DFT results

- Al(C$_{2}$H$_{5}$)$_{2}$–F bond-breaking step Al(C$_{2}$H$_{5}$)$_{2}$F* → Al(C$_{2}$H$_{5}$)$_{2}$* + F* on Al-terminated D023-ZrAl$_{3}$(110): rev-vdW-DF2 (remark: a reactant or product has no intact minimum) Al-F bond length in the transition state (breaking bond) 3.25 angstrom, absolute value of the transition-state imaginary frequency, frozen slab 81 cm⁻¹, net Bader charge on the adsorbate in the activated complex -1.42 e, ΔE$_{ZPE}$‡ for the forward reaction -0.02 eV